Al2 In3 N2 P3 (Imm2), (100) slab, 7.5 Å thick layer; PBEsol; ionisation energy 5.04 eV
Au1 Cu1 (Pm-3m), (110) slab, 10.8 Å thick layer; r2SCAN+SOC; workfunction 4.93 eV
Fe13Si3 (Pm-3m), neutral C interstitial, 32-atom cell, Fe-rich; HSE06 (remark: doubtful: it includes the strain energy of another functional's geometry); formation energy E_f 3.21 eV
Ag2 Co1 Cu6 Ni6 (Fmm2); r2SCAN; enthalpy of formation 0.13 eV/atom
Ta6Fe7 mu phase, (10-11) slab, 8.2 Å thick layer; PET-OMat-S (machine-learned potential); γ_surf 2.87 J/m2
Ga1 In1 Na2 Se4 (I-4), (100) slab, 16.8 Å thick layer; PBEsol+D3(BJ); calculated smallest direct gap 1.419 eV
Mo1 V10 (C2/m); r2SCAN-L; calculated band-gap energy 0.00 eV
SrPt2CuGa (I-4m2), Cd substituting for Cu, 1 in 5; rev-vdW-DF2 (remark: doubtful: it includes the strain energy of another functional's geometry); substitution energy E_sub -0.16 eV